Calculated properties

[HSE] ordered Cd0.2Zn0.8Se0.4Te0.6 [R3m, rhombohedral]: calculated energy gap = 1.10 eV
[GGA-PBEsol] Pd4Pt5 [I4/mmm]: compression modulus = 252 GPa
[r²SCAN] Sr2Au4Ge3Sb [C222, orthorhombic], Ca_Sr center, substitution level 1/6: length of lattice vector a = 6.377 Å, unit-cell edge length b = 6.378 Å, cell parameter along the c axis = 11.04 Å, average distance from the dopant site to its 17 nearest neighbors = 3.502 Å, relative change in volume per atom = -0.656 %
[GGA-PBEsol] Mg2ZrAu2Ga2 [C2/m, monoclinic]: reflectivity R(λ = 589 nm) = 48.43 %, real part of the complex refractive index at 589 nm = 3.256, imaginary refractive index (589 nm) = 2.673, imaginary refractive index (193 nm) = 2.023
[r²SCAN] CaIrAl4Si2 [P4/mmm, tetragonal], Mg_Ca center, substitution level 1/4: substitution energy = 2.20 eV
[HSE12s] PdNi5(10-10) surface [P-62m, hexagonal], d_slab = 3.8 Å: calculated energy gap = 0.00 eV
[vdW-DF-cx] YCu4Ga6 [P-6m2, hexagonal], Si_Ga center (12-fold site), 16.7% Si doping: mean density of states in a window of roughly ±0.4 eV centred on EF = 0.300 states/eV per atom
[r2SCAN+rVV10] TiNb2Ge2 [P4/mbm, tetragonal], V_Nb^0 center, 30-atom supercell, elemental reference states (remark: doubtful: it includes the strain energy of another functional's geometry): formation enthalpy = 2.59 eV
[BEEF-vdW] Ni3Ag6In2 [C2/m] (remark: doubtful: it includes the strain energy of another functional's geometry): formation energy per atom = 0.15 eV per atom
[r2SCAN+rVV10] HfS3 [P21/m, monoclinic], Na_Hf center, substitution level 1/8: length of lattice vector a = 5.143 Å, unit-cell edge length b = 3.606 Å, cell parameter along the c axis = 9.237 Å, average distance from the dopant site to its 8 nearest neighbors = 2.920 Å, relative change in volume per atom = 3.830 %
[HSE] Hf2ZrIrAu2Al3 [Amm2]: mean density of states in a window of roughly ±0.4 eV centred on EF = 0.403 states/eV per atom
[r²SCAN] ordered Cd0.625Hg0.375Te [P-4, tetragonal], In_Cd center (site 2 of 4), substitution level 1/10: length of lattice vector a = 6.592 Å, cell parameter along the c axis = 13.19 Å, average distance from the dopant site to its 4 nearest neighbors = 2.894 Å, relative change in volume per atom = 1.303 %
[GGA-PBEsol] Rb2InBr5 [P4/mmm]: average ε∞ = 3.118, directionally averaged long-wavelength refractive index = 1.766
[r2SCAN+rVV10] B8 BaO, As_O center, substitution level 1/24 (remark: doubtful): calculated largest Eg near the Fermi energy = 1.152 eV [measured: undoped BaO (Fm-3m): band gap 4.2 eV (single crystal)]
[r²SCAN] RuCoNiAl3 [P3m1, trigonal], Si_Al center (next to 6 Al, 3 Co, 2 Ni and 3 Ru), substitution level 1/18: mean density of states in a window of roughly ±0.4 eV centred on EF = 0.451 states/eV per atom
[r2SCAN+D3(BJ)] ordered Hf0.75Zr0.25Se1.75Te0.25 [P3m1, trigonal], Br_Se center (site 5 of 7), substitution level 1/21: mean density of states in a window of roughly ±0.4 eV centred on EF = 0.245 states/eV per atom
[MVS] Ca2MoN3(001) surface [P-1, triclinic], d_slab = 11.8 Å: calculated energy gap = 1.57 eV
[PET-OMat-S (machine-learned potential)] Pb4SnSe5 [Immm, orthorhombic]: compression modulus = 43 GPa
[HSE] B5N4P [I-4]: calculated energy gap = 4.27 eV
[GGA-PBEsol] Mg2PtAl(0001) surface [P63/mmc, hexagonal], d_slab = 12.9 Å (remark: doubtful): work function Φ = 3.10 eV
[r2SCAN+D3(BJ)] ordered Hf0.5Zr0.5Se0.25S0.75Te [Cm, monoclinic]: density = 6.331 g/cm^3, average nearest-neighbour interatomic distance = 2.729 Å, length of lattice vector a = 26.37 Å, unit-cell edge length b = 3.813 Å, cell parameter along the c axis = 6.600 Å, β (conventional cell) = 104.5 degrees
[r2SCAN+SOC] Ta8Nb [I4/mmm], (110) surface, 20.9 Å film: work function Φ = 4.85 eV
[r²SCAN] GdScGe [I4/mmm], (100) surface, 4.2 Å film (remark: doubtful: it includes the strain energy of another functional's geometry): surface energy γ = 1.20 J/m2
[r²SCAN] Ba2SrPd4Sn3 [P-4m2], neutral Pd-on-Sn antisite (4-fold site), 30-atom cell: mean density of states in a window of roughly ±0.4 eV centred on EF = 0.532 states/eV per atom
[GGA-PBEsol] Sc3RuGa2AlZn2 [Amm2, orthorhombic]: mean atomic volume = 17.0 Å³/atom
[r2SCAN+rVV10] NaLi2Sb(110) surface [Fm-3m, cubic], d_slab = 16.7 Å: conduction band minimum below the vacuum level = 2.67 eV
[r²SCAN] ordered PtPd5As0.5P0.5 [I4/mmm, tetragonal]: formation energy per atom = -0.26 eV per atom
[RS-DDH] NaBaBO3 [C2/m], N substituting for O (site 1 of 2), 1 in 24: total spin moment per cell = 1 μB, maximum local spin moment = 0.568 μB
[OFR2] MgLa2Sn9 [P4/mmm, tetragonal], Ga_Sn center (site 3 of 4), substitution level 1/18: mean density of states in a window of roughly ±0.4 eV centred on EF = 0.503 states/eV per atom
[TM] CaYAuSeTe2 [Cmcm, orthorhombic], Hg_Au center, substitution level 1/6 (remark: doubtful: it includes the strain energy of another functional's geometry): substitution energy = 0.90 eV
[SevenNet-0+D3(BJ) (machine-learned potential)] Ta3VN4 [P-6m2, hexagonal]: formation energy per atom = -1.07 eV per atom
[LDA+U] LaFeAl2O6 [R3, rhombohedral] (remark: not the ground state): calculated largest Eg near the Fermi energy = 1.940 eV, calculated electronic gap between occupied and empty levels = 1.940 eV